{"compound": "nitrided SiO2 film on the Si(001) substrate", "system": "Si atom (bonded to 1 O at 1.64 Å and 3 Si at 2.35 to 2.41 Å; bonded to the added O; 1.3 Å into the Si from the interface) at a Si dangling bond (backed by three Si) with added OH (charge 0; 0.1 Å into the Si from the interface) in a stack", "method": "HSE06 ΔSCF", "remark": "atoms' shifts narrowly missed their lab check; one small model of the interface; the frozen core made Si's shifts 12% too large in test molecules", "change in the same atom's Si 2p binding energy on introducing the defect [eV]": 0.64}
{"compound": "Si2N2O on Si(001)", "system": "Si atom (bonded to 2 N at 1.74 to 1.76 Å and 2 Si at 2.29 to 2.43 Å; 1.0 Å from the defect's centre; 2.6 Å into the amorphous Si2N2O from the interface) at an N vacancy (charge -1; 3.2 Å into the amorphous Si2N2O from the interface) in a stack", "method": "r2SCAN ΔSCF on HSE06 geometries", "remark": "atoms' shifts narrowly missed their lab check; one small model of the interface; the frozen core made Si's shifts 12% too large in test molecules; includes this model's interface dipole", "Si 2p CLS vs. the average BE inside defect-free Si [eV]": 1.18}
{"compound": "SiO2 on the (0001) and (000-1) surfaces of 4H-SiC", "system": "Si atom (bonded to 3 O at 1.60 to 1.65 Å and 1 Cl at 2.01 Å; bonded to the added Cl; 4.6 Å into the amorphous SiO2 from the interface at the Si face (0001) of 4H-SiC) at a Si dangling bond (backed by three O) with added Cl (charge 0; 5.0 Å into the amorphous SiO2 from the interface at the Si face (0001) of 4H-SiC) in a stack", "method": "HSE06 ΔSCF", "remark": "atoms' shifts narrowly missed their lab check; one small model of the interface; the frozen core made Si's shifts 12% too large in test molecules", "change in the same atom's Si 2p binding energy on introducing the defect [eV]": 0.72}
{"compound": "4H-SiC", "system": "chlorine-scandium pair (Cl_C–Sc_Si), 4H polytype, charge -2, on the C site with 4 Si at 1.88 to 1.90 Å and the Si site with 4 C at 1.88 to 1.89 Å, atom: Si with 3 C at 1.85 to 1.86 Å and 3 Si at 2.43 to 2.51 Å, 2.6 Å from the defect", "method": "PBEsol ΔSCF on r2SCAN geometries", "remark": "such values missed their lab check; the frozen core may make Si's shifts 10 to 20% too large", "silicon 2p core-electron binding energy minus its value at the same site in the defect-free lattice [eV]": -1.50, "Si 2p binding energy minus its site-averaged value in the defect-free lattice [eV]": -1.48}